DFT results

BiSb3Se3Te3 [R3m], -0.8% uniaxial strain along [100] / PET-MAD-S 1.6+D3(BJ) (machine-learned potential) / volume per atom: 30.3 Å³ per atom
Ag10KY [P6/mmm], -0.8% uniaxial strain along [1-100] / PBEsol / mean strain normal to the load axis: 0.275 %